r²SCAN shifted to the HSE06 gap run on ZnIn₂S₄ (I4̄2m) finished: theoretical onset above band gap = 0.04 eV, onset of direct absorption at 10 per μm = 3.70 eV, direct absorption at 589 nm = 0.00 per μm, efficiency of an ideal solar cell 0.5 μm thick by direct absorption = 10.8 %
r²SCAN+rVV10 run on SnS2 (R-3m) finished: distance to the next valence band = 0.19 eV
DFT-r2SCAN run on Cs₂KSnF₈ (P2/m), 119Sn Mössbauer parameters finished: isomer shift against CaSnO3 or SnO2 (Sn) = -0.25 mm/s, quadrupole splitting (Sn) = -0.55 mm/s, field gradient Vzz (Sn) = 6.24 ×10²¹ V/m², field gradient's asymmetry (Sn) = 0.64
r²SCAN+rVV10 run on GeNbTe (P4/nmm) finished: colour CIELAB (L*) = 72, colour CIELAB (a*) = -2, colour CIELAB (b*) = -1, colour CIELAB (C*) = 2